Calculated properties

* K2Li4UO6 (P-3m1): hybrid DFT (HSE06) (remark: doubtful) hole eff. mass (directional harmonic avg.) 2.352 m_0
* Sn2Pt3S5Se5 (P3m1): DFT-LDA theoretical E_gap 0.18 eV
* Li2UO4 (lithium uranate) (Cmmm): revPBE0 (remark: doubtful: it relaxed to a cell whose proportions differ from the given one's by over 8%; without LO-TO splitting) highest Γ-point phonon frequency 782 cm-1
* Pd5AgP (P4/mmm): DFT (r2SCAN) formation enthalpy -0.33 eV per atom
* VW2Se6 (P-31m): DFT-LDA theoretical E_gap 0.00 eV
* Ni2SiSe4 (Fd-3m): DFT (PBEsol) electronic DOS in a window of about ±0.4 eV centered on the Fermi energy 0.587 states/eV per atom, Hill shear modulus 20.87 GPa, polycrystalline Young's modulus (Hill) 58.20 GPa, elastic stiffness c11 101.8 GPa, elastic stiffness c12 86.54 GPa, elastic stiffness c44 39.76 GPa
* SnO (tin monoxide) (I4/m), +2.4% biaxial strain in the (100) plane, other dimensions held: r2SCAN+rVV10 ⟨d_NN⟩ 2.101 Å, min. O–1NN distance 2.100 Å, longest center-to-vertex distance in the O coordination polyhedron 2.140 Å
* UCo2Ge2 (I4/mmm), +2.4% biaxial strain in the (001) plane, other dimensions held: DFT (r2SCAN) electronic DOS in a window of about ±0.2 eV centered on the Fermi energy 1.113 states/eV per atom, spin polarization near the Fermi level 45.10 %, highest spin moment of any atom 2.354 Bohr magnetons
* In4Ga2Se5S (P3m1): DFT-LDA electron band mass 0.09 m_0
* CsRbH2Cl4 (I422), at 1.5 GPa: DFT (PBEsol) mean atomic volume 25.0 Å3/atom
* CdS (cadmium sulphide) (P3m1): DFT (r2SCAN) volumetric mass density 4.711 g/cm³, ⟨d_NN⟩ 2.548 Å, lattice parameter along the a axis 4.162 Å, unit cell dimension c 67.89 Å, average of the 4 shortest interatomic distances from the Cd site 2.548 Å; vs experiment: CdS (hexagonal, P63mc): density = 4.82 g/cm³ (298 K)
* VCu (P4/mmm): HISS electronic DOS in a window of about ±0.2 eV centered on the Fermi energy 0.561 states/eV per atom, Fermi velocity averaged over the Fermi surface 5.292 10⁵ m/s
* PtSbS (P2_13), at 6 GPa: DFT (PBEsol) mean atomic volume 18.8 Å3/atom
* V2IrCo (R-3m): DFT (PBEsol) (remark: not the ground state) formation enthalpy -0.17 eV per atom
* HgZn3S4 (P3m1), +1% biaxial strain in the (0001) plane: Stillinger-Weber (force field) mean atomic volume 21.3 Å3/atom
* Zr3Sb (I-4): DFT (r2SCAN) formation enthalpy -0.58 eV per atom